DFT results

With transition-state theory on rev-vdW-DF2//r²SCAN+rVV10, we obtain for the reaction O-H* + SiHCl3 → O-SiHCl2* + HCl on a-SiO2 (4.1 OH/nm²) (1.45 nm² cell, gas at 10 Pa) (remark: not checked against measurements; one patch of a glass that a learned potential made; the reference surface relaxed to a lower form; the slab has a lower form) an Arrhenius activation energy of the gaseous product's desorption step, 250 °C of 0.28 eV and a log10 of the rate coefficient for desorption of the gaseous product in s⁻¹ at 250 °C of 12.7.